Simulation summary

mBJ run on CdZnS2 in P3m1, Sb substituting for Cd, 25% Sb (remark: doubtful) finished: total magnetic moment per cell = 1 μ_B
DFT-PBEsol run on ordered Si1.5Ge1.5N4 in Pm, no. 6, Sb_Ge (site 1 of 3), 1 in 6 (remark: doubtful) finished: total magnetic moment per cell = 0.499 μ_B, largest atomic spin magnetic moment = 0.101 μ_B
DFT-PBEsol run on calcium lead titanium oxide (CaPbTi2O6) in Pmm2, no. 25, V_O^{×} (site 1 of 4), 30-atom cell (remark: doubtful) finished: total magnetic moment per cell = 0.256 μ_B, largest atomic spin magnetic moment = 0.050 μ_B
DFT (LDA) run on InGaS2, Pb substituting for Ga in a sheet, 1 in 9 (remark: doubtful) finished: total magnetic moment per cell = 0.500 μ_B, largest atomic spin magnetic moment = 0.148 μ_B
DFT-PBE run on Ga4Al3PAs6 in R3m, no. 160, Ge_Ga (site 1 of 4), 25% Ge (remark: doubtful) finished: total magnetic moment per cell = 0.076 μ_B, largest atomic spin magnetic moment = 0.047 μ_B
PBE+D3 run on GaAl6As7 in Cm, neutral As vacancy (site 6 of 7), 42-atom cell (remark: doubtful: the moment doesn't fit the electron count, so bands are partly filled on this k-mesh) finished: total magnetic moment per cell = 0.751 μ_B, largest atomic spin magnetic moment = 0.066 μ_B
DFT-PBEsol run on scandium zinc tin oxide (Sc2ZnSnO6) in R3, no. 146, N_O (site 2 of 2), 16.7% N finished: total magnetic moment per cell = 1 μ_B
PBE+D3 run on Mg4H7F in Amm2, Ag substituting for Mg (site 1 of 3), 1 in 8 finished: total magnetic moment per cell = 1 μ_B, largest atomic spin magnetic moment = 0.238 μ_B
PBEsol+D3 run on kochkarite (PbBi4Te7) in P-3m1, neutral Bi vacancy (site 2 of 2), 36-atom cell (remark: doubtful: the moment doesn't fit the electron count, so bands are partly filled on this k-mesh) finished: total magnetic moment per cell = 1.221 μ_B, largest atomic spin magnetic moment = 0.080 μ_B
DFT-r2SCAN run on cesium niobium oxide (Cs3NbO8) in I-42m, no. 121, V_Cs^{×} (12-fold site), 48-atom cell finished: total magnetic moment per cell = 1 μ_B, largest atomic spin magnetic moment = 0.086 μ_B
rev-vdW-DF2 run on ordered MoSe0.5Te1.5 in P3m1, no. 156, V_Te^{×} (site 1 of 3), 24-atom cell (remark: doubtful) finished: total magnetic moment per cell = 0.121 μ_B, largest atomic spin magnetic moment = 0.039 μ_B
DFT (LDA) run on cobalt antimony sulfide (CoSbS) in P213, no. 198, S_Co^{×}, 24-atom cell (remark: doubtful: the moment doesn't fit the electron count, so bands are partly filled on this k-mesh) finished: total magnetic moment per cell = 0.740 μ_B, largest atomic spin magnetic moment = 0.108 μ_B
DFT-PBE run on yttrium scandium indium nitride (YSc2In3N6) in P3m1, no. 156, N_i^{×}, 36-atom cell (remark: doubtful: the moment doesn't fit the electron count, so bands are partly filled on this k-mesh) finished: total magnetic moment per cell = 0.886 μ_B, largest atomic spin magnetic moment = 0.235 μ_B
optB88-vdW run on potassium lanthanum titanium oxide (KLaTi2O6) in P4/mmm, no. 123, V_O^{×} (site 2 of 3), 40-atom cell (remark: doubtful) finished: total magnetic moment per cell = 0.447 μ_B, largest atomic spin magnetic moment = 0.048 μ_B
DFT-r2SCAN run on normal spinel magnesium orthotitanate, Cl_O, 12.5% Cl finished: total magnetic moment per cell = 1 μ_B, largest atomic spin magnetic moment = 0.367 μ_B
DFT-r2SCAN run on ordered Ga0.5Al0.5As in Cm, no. 8, V_Al^{×} (site 1 of 3), 36-atom cell (remark: doubtful: the moment doesn't fit the electron count, so bands are partly filled on this k-mesh) finished: total magnetic moment per cell = 1.101 μ_B, largest atomic spin magnetic moment = 0.215 μ_B
DFT-HSE06 run on ordered W0.5Mo0.5Te2 in P-6m2, no. 187, P_Te (next to 3 Mo), 1 in 16 (remark: doubtful) finished: total magnetic moment per cell = 0.500 μ_B, largest atomic spin magnetic moment = 0.097 μ_B
SCC-DFTB+LJ (tight binding) run on carbon (C), N_C in a sheet, under +1.5% of biaxial strain in its plane, 5.56% N (remark: doubtful: the moment doesn't fit the electron count, so bands are partly filled on this k-mesh) finished: total magnetic moment per cell = 0.537 μ_B, largest atomic spin magnetic moment = 0.084 μ_B
LAK run on In2Al3As4Sb in Cm, no. 8, Sb_i^{×}, 30-atom cell finished: total magnetic moment per cell = 1 μ_B, largest atomic spin magnetic moment = 0.228 μ_B
optB88-vdW run on BaSeS in Cc, no. 9, As_S, 1 in 8 finished: total magnetic moment per cell = 1 μ_B, largest atomic spin magnetic moment = 0.479 μ_B
DFT-PBEsol run on layered Li2MnO3, N_O (site 2 of 2), 1 in 18 finished: total magnetic moment per cell = 1 μ_B, largest atomic spin magnetic moment = 2.325 μ_B
rev-vdW-DF2 run on manganese bismuth telluride (MnBi2Te4) in R-3m, no. 166, V_Mn^{×}, under +3% of biaxial strain in the (0001) plane, 28-atom cell finished: total magnetic moment per cell = 13.08 μ_B, largest atomic spin magnetic moment = 3.970 μ_B
revPBE+D3(BJ) run on ordered Sn0.25Si0.75C in P-43m, no. 215, Al_Sn, 1 in 8 (remark: doubtful) finished: total magnetic moment per cell = 0.991 μ_B
r2SCAN+rVV10 run on CaFe2Si4O12 in C2, no. 5, N_O (site 5 of 6), 1 in 24 (remark: not the ground state) finished: total magnetic moment per cell = 19 μ_B, largest atomic spin magnetic moment = 3.973 μ_B
DFT-PBE run on beta-yttrium disilicate, Sb_Si, 1 in 6 finished: total magnetic moment per cell = 0.999 μ_B, largest atomic spin magnetic moment = 0.212 μ_B
DFT-r2SCAN run on sodium manganese chloride (Na6MnCl8) in Fm-3m, no. 225, V_Cl^{×} (5-fold site), 30-atom cell finished: total magnetic moment per cell = 9 μ_B, largest atomic spin magnetic moment = 4.441 μ_B
DFT-PBEsol run on Ga5P3AsSb in Cm, no. 8, V_Ga^{×} (site 5 of 5), 30-atom cell (remark: doubtful) finished: total magnetic moment per cell = 0.146 μ_B, largest atomic spin magnetic moment = 0.016 μ_B
PBE+D3(BJ) run on ordered W0.5Mo0.5O2 in P-6m2, no. 187, V_W^{×}, 24-atom cell finished: total magnetic moment per cell = 0.088 μ_B, largest atomic spin magnetic moment = 0.018 μ_B
HSE06@PBE run on stishovite (silica), F_i^{×}, 24-atom cell finished: total magnetic moment per cell = 1 μ_B, largest atomic spin magnetic moment = 0.383 μ_B
DFT (LDA) run on Nb4Co4Sn3Pb intermetallic in P-43m, no. 215, V_Nb^{×} (site 1 of 2), 24-atom cell finished: total magnetic moment per cell = 0.926 μ_B, largest atomic spin magnetic moment = 0.264 μ_B
DFT (LDA) run on CaZrO3 in P3m1, Lu substituting for Zr, under +2% of biaxial strain in the (0001) plane (on the ordered crystal's own axes), 1 in 6 finished: total magnetic moment per cell = 0.997 μ_B, largest atomic spin magnetic moment = 0.094 μ_B
DFT-r2SCAN run on barium strontium hafnium oxide (BaSrHf2O6) in Cmmm, no. 65, Fe_Hf, 12.5% Fe (remark: doubtful) finished: total magnetic moment per cell = 4 μ_B, largest atomic spin magnetic moment = 3.181 μ_B